First-principles data

MgZnCl4 (C2/m) / PBE+D3(BJ) / formation energy -1.6 eV per atom